Ba2CuS3 in Immm was studied in r²SCAN, where its volume equals 27 Å³ per atom.